{"compound": "B₆Ti₅", "space_group": "Cmmm, no. 65", "method": "DFT (r2SCAN)", "λ⟨ω²⟩ (r2SCAN, with any SOC correction) [meV²]": 578, "ω_log (r2SCAN, with any SOC correction) [meV]": 41.7}
{"compound": "CoGa₅Nd", "space_group": "P4/mmm, no. 123", "method": "DFT (r2SCAN)", "λ⟨ω²⟩ (r2SCAN, with any SOC correction) [meV²]": 88, "ω_log (r2SCAN, with any SOC correction) [meV]": 13.1}
{"compound": "Ti3InO", "space_group": "Cmcm", "method": "DFT (r2SCAN)", "λ⟨ω²⟩ (r2SCAN, with any SOC correction) [meV²]": 270, "logarithmically averaged phonon energy ħω_log [meV]": 22.1}
{"compound": "Ni2Zn3Si", "space_group": "Fd-3m", "method": "DFT (r2SCAN)", "λ⟨ω²⟩ (r2SCAN, with any SOC correction) [meV²]": 154, "logarithmically averaged phonon energy ħω_log [meV]": 18.8}
{"compound": "B₂Ni₅Zr", "space_group": "Immm, no. 71", "method": "DFT (r2SCAN)", "λ⟨ω²⟩ (r2SCAN, with any SOC correction) [meV²]": 235, "ω_log (r2SCAN, with any SOC correction) [meV]": 24.6, "J_d (clean limit) [MA/cm²]": 0.00}
{"compound": "IrLaMg₃", "space_group": "P2₁/m, no. 11", "method": "Eliashberg theory (on r2SCAN's linear response, with PBEsol's spin-orbit correction)", "λ⟨ω²⟩ (r2SCAN, with any SOC correction) [meV²]": 91, "ω_log (r2SCAN, with any SOC correction) [meV]": 10.3}